Compound & Symmetry & Theory & Result \\
\hline
(130) Hf3NSi surface & Cmcm & BEEF-vdW, on RPBE's structures & adsorption energy of H by BEEF-vdW -1.28 eV \\
Cd2SnO4 & Pbam & r²SCAN+rVV10 & magnetic moment 0.00 μB per atom \\
(010) As3Ga2In surface & Cc & r²SCAN+rVV10 & surface energy 0.77 J/m² \\
SrMg15B144N16 & R3m & r²SCAN & formation energy -0.44 eV per atom \\